When the (11-20) facet of Ti2V2CN3 (No. 166) (7.4 Å film) is calculated with DFT-LDA, the D(E) averaged from about 0.2 eV below to about 0.2 eV above E_F is 0.588 states/eV per atom.
When ScAgSnS4 (No. 74) is calculated with r²SCAN, the ΔE_f is -1.07 eV atom⁻¹.
We ran HSE on the (010) surface of Rb4IrO4 (C2/m) (9.7 Å film) (remark: doubtful: two programs disagree under PBEsol) and found that its surface energy is 0.57 J/m^2.
We ran HSE on the (110) facet of Sc3Si (No. 62) (8.2 Å film) and found that its D(E) averaged from about 0.2 eV below to about 0.2 eV above E_F is 0.661 states/eV per atom.
We ran HSE06+D3(BJ) on Zr3SeTe5 (No. 156) and found that its D(E) averaged from about 0.4 eV below to about 0.4 eV above E_F is 0.154 states/eV per atom.
We ran HISS on the (100) facet of Rh2Ge (No. 62) (8.1 Å film) and found that its D(E) averaged from about 0.2 eV below to about 0.2 eV above E_F is 0.417 states/eV per atom.
When a neutral nitrogen vacancy defect (next to 6 Y) in Y2Sc2GaN5 (No. 166) (30-atom cell, from the pure elements) is calculated with r²SCAN, the defect formation energy is 4.24 eV.
When LiZnCl3 (No. 36) is calculated with DFT-LDA, the hole conductivity effective mass (directional harmonic mean) is 1.196 m₀.
When neutral antisite gallium on the iridium sublattice in full-Heusler LiIrGa2 (32-atom cell) is calculated with rVV10, the D(E) averaged from about 0.4 eV below to about 0.4 eV above E_F is 0.341 states/eV per atom.
We ran GGA-PBEsol on NaAg2InCl6 (No. 146) and found that its ΔE_f is -1.01 eV atom⁻¹.
We ran GGA-PBEsol on a selenium dopant on a germanium site in stannite-type Cu2HgGeS4 (1 in 5) and found that its substitutional energy is 2.35 eV.
We ran mBEEF on Sr substituting for Y (14-fold site) in Y3ZrRh4 (P4/mmm) (1 in 12) and found that its D(E) averaged from about 0.4 eV below to about 0.4 eV above E_F is 0.524 states/eV per atom.
When the (110) facet of Hf2Ti3CN4 (No. 107) (6.5 Å film) is calculated with r²SCAN, the D(E) averaged from about 0.2 eV below to about 0.2 eV above E_F is 0.346 states/eV per atom.
We ran r2SCAN+D3(BJ) on a free-standing 2D crystal of ordered Hf0.5Zr0.25Ti0.25Se2 (No. 10) (1 layer) and found that its E_vac − E_VBM is 5.76 eV.
We ran r²SCAN on Cu3Ag (No. 12) (remark: doubtful: the k-mesh, or the interpolation on it, may be too coarse) and found that its D(E) averaged from about 0.4 eV below to about 0.4 eV above E_F is 0.291 states/eV per atom.
We ran GGA-PBEsol on the (10-10) facet of Zr2Fe3Si (No. 194) (4.3 Å film) and found that its calculated band gap is 0.00 eV.
We ran GGA-PBEsol on the (10-10) facet of FeAl6Ge2 (No. 189) (11.7 Å film) and found that its D(E) averaged from about 0.2 eV below to about 0.2 eV above E_F is 0.272 states/eV per atom.
We ran HSE03 on MgHfPd2 (No. 194) and found that its D(E) averaged from about 0.4 eV below to about 0.4 eV above E_F is 0.516 states/eV per atom.
When ordered Hf0.5Zr0.5Pd2In (No. 187) is calculated with PET-MAD-S 1.6 (machine-learned potential), the c44 is 29.97 GPa, the polycrystalline Poisson's ratio ν (Hill average) is 0.355, the speed of sound (longitudinal, polycrystalline) is 4.338 km s⁻¹, the transverse wave speed c_T in a polycrystalline solid is 2.058 km s⁻¹ and the Debye temperature Θ_D from the average sound velocity is 261.5 K.
When a zinc dopant on a magnesium site (site 2 of 3) in ordered BaMg2In0.5Ga1.5 (No. 115) (1 in 16) is calculated with DFT-LDA (remark: doubtful: it includes the strain energy of another functional's geometry), the substitutional energy is 0.22 eV.
When the (100) facet of CaY2As2 (No. 127) (11.6 Å film) is calculated with r²SCAN, the surface energy is 1.40 J/m^2.
We ran GGA-PBEsol on the (100) surface of GaAlNAs (Pmn21) (13.9 Å film) and found that its surface energy is 0.60 J/m^2.
We ran HSE on a chlorine dopant on a carbon site in CV2 (No. 164) (1 in 9) and found that its D(E) averaged from about 0.4 eV below to about 0.4 eV above E_F is 0.423 states/eV per atom.
When a (010) thin film of AgOF (about 10 Å thick (on the ordered crystal's own axes), with Au for the outermost Ag) is calculated with GGA-PBEsol, the EA is 5.86 eV.
When Pd2SnTe3Se3 (Cm) is calculated with DFT-LDA, the D(E) averaged from about 0.4 eV below to about 0.4 eV above E_F is 0.466 states/eV per atom.
We ran DD-r2SCANH on Ba3SiS4O (No. 160) and found that its calculated band gap is 4.78 eV.
We ran GGA-PBEsol on B2NP (No. 31) and found that its lowest zone-centre optic mode frequency (negative when imaginary) is 205.6 cm^-1.
When a (001) thin film of SrPd5Bi2 (about 12 Å thick (on the ordered crystal's own axes), with As for the outermost Bi) is calculated with HSE, the calculated band gap is 0.00 eV.
We ran MEAM (force field) on Mn2FeNi (No. 119) and found that its K_0 is 153 GPa.
When a neutral iridium vacancy defect (next to 1 Ir, 3 Mg and 8 Zn) in Mg2Ir3Zn6 (No. 12) (33-atom cell) is calculated with r²SCAN, the D(E) averaged from about 0.4 eV below to about 0.4 eV above E_F is 0.350 states/eV per atom.
We ran r²SCAN on neutral antisite zirconium on the zinc sublattice (8-fold site) in Y2ZrZn3 (No. 164) (36-atom cell, from the pure elements) and found that its defect formation energy is 1.77 eV.
We ran HISS+SOC on the (110) facet of NaBaHgBi (No. 216) (5.7 Å film) and found that its EA is 2.30 eV.